First-principles data

When InAlO₂ (Ima2) is calculated with r²SCAN+rVV10, the D_calc is 5.16 g cm⁻³, the energy relative to the most stable decomposition products is 217 meV atom⁻¹ and the E_coh per atom is 5.31 eV per atom.